Computed values

ZrNbC2 (P4/mmm, tetragonal) by WC (remark: doubtful: it includes the strain energy of another functional's geometry) → alloy formation enthalpy from the Fm-3m parent compounds ZrC and NbC 6.866 meV atom⁻¹